First-principles data

crystal & space group & method & electron mass m* in the basal (ab) plane [m0] & electron effective mass along the c axis [m0] \\
\hline
MgCN2 & P63/mmc & r²SCAN & 1.2 & 0.42 \\